DFT results

PET-OMAD-S (machine-learned potential) run on wurtzite CdSe (P63mc) (remark: without LO-TO splitting) finished: top zone-centre optical mode = 184 cm^-1
DFT (r2SCAN) run on InBiNb2S4Se4, sheet (remark: doubtful) finished: conduction band minimum below the vacuum level = 5.33 eV
DFT (PBEsol) run on Ni7Pd (No. 10) finished: shortest center-to-vertex distance in the Pd coordination polyhedron = 2.494 Å, distance from palladium to the furthest atom in its first coordination sphere = 2.556 Å
GFN1-xTB (tight binding) run on AsGa3InN3 (No. 156) finished: volume = 16.4 Å^3/atom
DFT (PBEsol) run on ordered Ge0.5Si0.5O2 (No. 82), -3% [100] uniaxial strain (remark: doubtful) finished: hole effective mass (harmonic mean over directions) = 6.348 m₀
DFT (PBEsol) run on RuRhCo6 (Pmm2), +3.6% shear strain between [010] and [001] finished: DOS within ~0.2 eV of EF = 1.140 states/eV per atom, spin polarization near the Fermi level = -10.34 %, largest local magnetic moment (spin contribution) = 1.636 μ_B, strain energy per atom = 5.045 meV/atom, shearing stress = 3.974 GPa
PBE+rVV10L run on AlCuO6Ti2 (No. 146), under uniaxial strain of -3% in the [1-100] direction, other dimensions fixed finished: calculated smallest valence-to-conduction band gap at the same k-point = 1.015 eV
DFT (PBEsol) run on HfZrO4 (Cmmm) finished: lowest zone-center optical phonon frequency (negative if imaginary) = 108.0 cm^-1